Formula; System; Functional; Remark; Result
TDMAHf on a bare aluminum (111) surface; coverage 0.91 per nm², intact; vdW-DF2; may include a relaxation of the slab itself; min. d(N–Al), adsorbate N to surface Al 2.00 Å
Al(Me-amd)(CH3)2 adsorbed on Al-terminated θ-CuAl2(001); Me-amd: N,N'-dimethylacetamidinate; rev-vdW-DF2; some starts fell apart, so it may be short-lived; "minimum bond length from adsorbed-species nitrogen to surface aluminum 1.95 Å; minimum bond length from adsorbed-species carbon to surface aluminum 2.11 Å; longest Al–C bond in the adsorbed species 2.51 Å; longest Al–N bond in the adsorbed species 1.99 Å; longest C–N bond in the adsorbed species 1.54 Å; C–C bond length in the adsorbate 1.53 Å"
NH2CH2CH2NH2 adsorbate on the Al/Ni-terminated NiAl(110) facet; -; rev-vdW-DF2; -; "minimum bond length from adsorbed-species nitrogen to surface aluminum 2.12 Å; length of the N–C bond in the adsorbed state 1.48 Å; C–C bond length in the adsorbate 1.53 Å"
CH3CH(CH3)NCCHN adsorbate on the Al/Co-terminated CoAl(110) facet; -; rev-vdW-DF2; -; "minimum bond length from adsorbed-species nitrogen to surface aluminum 1.90 Å; minimum bond length from adsorbed-species nitrogen to surface cobalt 2.04 Å; minimum bond length from adsorbed-species carbon to surface cobalt 1.89 Å; minimum bond length from adsorbed-species carbon to surface aluminum 2.44 Å; length of the longest C-C bond within the adsorbed species 1.53 Å; longest C–N bond in the adsorbed species 1.49 Å"
SiH2(NHtBu)2 adsorbed on bare α-Al2O3(0001); coverage 0.73 per nm², intact; r²SCAN+rVV10; "partly dissociated, with a bond stretched by over 18%; a bond of the surface opens"; "min. d(N–Al), adsorbate N to surface Al 1.88 Å; min. d(Si–O), adsorbate Si to surface O 1.73 Å; largest Δr(Si–N) upon adsorption 0.314 Å; largest Δr(C–N) upon adsorption 0.038 Å; largest Δr(Si–H) upon adsorption -0.011 Å"
adsorbed N2 on the Al-terminated γ-TiAl(110) surface; -; rev-vdW-DF2; -; "minimum bond length from adsorbed-species nitrogen to surface aluminum 1.86 Å; minimum bond length from adsorbed-species nitrogen to surface titanium 1.99 Å; N–N bond length in the adsorbate 1.35 Å"
N2 adsorbate on the Al/Sc-terminated Al3Sc(111) facet; -; rev-vdW-DF2; -; "minimum bond length from adsorbed-species nitrogen to surface aluminum 1.89 Å; minimum bond length from adsorbed-species nitrogen to surface scandium 2.08 Å; N–N bond length in the adsorbate 1.45 Å"